Formula & Method & Remark & Thermochemical threshold energy at 0 K [eV] \\
\hline
the gas-phase dissociative ionization e⁻ + TiCl2(OH)2 → TiCl(OH)2 + Cl⁺ + 2 e⁻ & B2GP-PLYP-D3(BJ)//ωB97X-D3(BJ) & not checked against measurements & 16.99 \\